With r2SCAN+D3(BJ), we obtain for chromium on the platinum site in PtBr2I2 [C2/m] (1 in 5) a length of lattice vector a of 8.297 Å, a b of 9.106 Å, a unit-cell parameter c of 3.961 Å, an average bond length at the dopant site (6 nearest neighbors) of 2.646 Å and a volumetric strain based on volume per atom of -0.448 %.

Calculations on Ga2Au2MgSr [C2/m] with r2SCAN yield a length of lattice vector a of 7.718 Å, a b of 4.461 Å, a unit-cell parameter c of 7.455 Å, a ρ of 8.350 g/cm3, an average nearest-neighbor distance of 2.772 Å and an average distance between Au and its 3 nearest neighbours of 2.575 Å.